First-principles data

Calculations on a (110)-oriented surface of monoclinic CMo2N3Nb2 in No. 10 (t_film = 7.6 Å) with HSEsol yield a density of states within about 0.2 eV of the Fermi level of 0.339 states/eV per atom.
With r2SCAN meta-GGA, we obtain for a (11-20)-oriented surface of hexagonal intermetallic LiYbPb in No. 187 (t_film = 4.8 Å) a mean distance to the nearest neighbour of 2.929 Å, a distance between the film's outermost nuclei of 3.416 Å and a shortest distance between two atoms of 2.814 Å.
Calculations on As substituting for P in NaAg2PS4 in I-42m (1 in 4) with PET-MAD-S 1.6+D3(BJ) (machine-learned potential) yield a substitution energy of 1.06 eV.
Calculations on the (001) surface of ScAgSe2 in P212121 (13.1 Å film) with optPBE-vdW yield a surface energy of 0.51 J/m².
Calculations on LaY3O6 in Cm with r2SCAN meta-GGA yield a hole mass (harmonic mean over directions) of 1.163 m_e, a shear modulus (Hill average) of 43.51 GPa, a Young's modulus (Hill average) of 117.9 GPa, an energy of mixing from La2O3 and Y2O3 in the P-3m1 structure of 18.97 meV/atom, a Poisson's ratio (Hill average) of 0.355 and a longitudinal speed of sound in a polycrystal of 5.756 km/s.
With r2SCAN meta-GGA, we obtain for the (110) surface of La2FeGe4 in Amm2 (7.6 Å film) a density of states within about 0.2 eV of the Fermi level of 0.340 states/eV per atom, a spin polarisation near the Fermi level of -9.34 % and a largest spin moment on one atom of 2.792 μB.
With DFT (PBEsol), we obtain for CaNi4O8 in R-3m (remark: doubtful: the moment doesn't fit the electron count, so bands are partly filled on this k-mesh) a density of states within about 0.4 eV of the Fermi level of 0.614 states/eV per atom, a spin polarisation near the Fermi level of 32.71 % and a largest spin moment on one atom of 1.236 μB.
Calculations on the Br_{S} defect in orthorhombic potassium sodium sulfide (KNaS) in No. 62 (1 of 8 replaced) with MACE-MPA-0 (machine-learned potential) yield a substitution energy of -0.12 eV.
Calculations on tetragonal Li6S2Se in No. 139 with DFT-LDA (remark: doubtful: it includes the strain energy of another functional's geometry) yield an energy of formation of -1.40 eV per atom.
Calculations on a (11-20)-oriented surface of hexagonal intermetallic CaYRh4Sn2 in No. 187 (t_film = 4.4 Å) with r2SCAN meta-GGA yield a calculated band gap of 0.00 eV.
With mBEEF, we obtain for a (010)-oriented surface of orthorhombic hafnium indium antimonide (Hf6In5Sb) in No. 65 (t_film = 6.6 Å) (remark: doubtful: it includes the strain energy of another functional's geometry) a surface energy of 1.34 J/m².
Calculations on Cl substituting for Se (site 5 of 7) in W3MoSe7Te in Pm (1 in 28) with r2SCAN+D3(BJ) yield a lattice constant a of 5.755 Å, a lattice constant b of 3.327 Å, a lattice constant c of 13.21 Å, a mean distance from the doped site to its 3 nearest neighbours of 2.488 Å and a change in volume per atom of -0.379 %.
With HSE06 hybrid DFT, we obtain for the Ga_{Mg}[0] defect in tetragonal intermetallic MgScIr4Ga2 in No. 123 (32-atom simulation cell) a density of states within about 0.4 eV of the Fermi level of 0.123 states/eV per atom.
Measurements on undoped Cu2Se4SiZn (wurtz-stannite, Pmn21) find a band gap of 2.2 eV (indirect, E parallel to c, extrapolated to 0 K). Calculations on the In_{Zn} defect in stannite Cu2Se4SiZn (1 of 4 replaced) with CAM-B3LYP yield a calculated widest gap near the Fermi level of 1.533 eV and a calculated gap between filled and empty levels of 0.000 eV.
With DFT (PBEsol), we obtain for tetragonal potassium manganese antimonide (KMnSb) in No. 129 (remark: not the ground state) a net moment of 1.35 μB per atom.
With WC, we obtain for tetragonal titanium vanadium oxide (TiVO4) in No. 109 a net moment of 0.17 μB per atom.
With r2SCAN meta-GGA, we obtain for a (110)-oriented surface of D03 Fe3Ge (t_film = 4.0 Å) a net moment of 2.09 μB per atom.
With HSE06 hybrid DFT, we obtain for a (100)-oriented surface of monoclinic intermetallic CoAuCu4Sn6 in No. 12 (t_film = 6.2 Å) a calculated band gap of 0.00 eV.
Calculations on BaUTe4 in C2/m with MACE-MPA-0 (machine-learned potential) yield a volume of 35.0 Å³ per atom.
Calculations on S substituting for Se in La2PtSe in R-3m (1 in 7) with r2SCAN meta-GGA yield a density of states within about 0.4 eV of the Fermi level of 0.706 states/eV per atom.
Calculations on BaCuSbTe3 in P21/m with r2SCAN meta-GGA yield a calculated band gap of 0.62 eV.
With DFT (PBEsol), we obtain for monoclinic barium strontium calcium oxide (Ba3Sr2CaO6) in No. 5 an energy of formation of -2.73 eV per atom.
Calculations on tetragonal AsBaCuS4 in No. 82 with HSE06 hybrid DFT yield an energy of formation of -0.82 eV per atom.
With HSE12s, we obtain for a (100)-oriented surface of orthorhombic barium magnesium arsenide (Ba2MgAs2) in No. 36 (t_film = 9.1 Å) an electron affinity of 2.52 eV.